Computed values

At the r2SCAN level, Au_{C} in 4H-silicon carbide (4H polytype, hexagonal (h) C site, charge +1) shows a distance from Au to Si (the nearest Si) of 2.24 Å, a stretching force constant between Au and Si (the nearest Si) of 16.6 eV/Å², a distance from Au to Si (the 2nd to 4th nearest Si) of 2.27 Å and a stretching force constant between Au and Si (the 2nd to 4th nearest Si) of 12.6 eV/Å².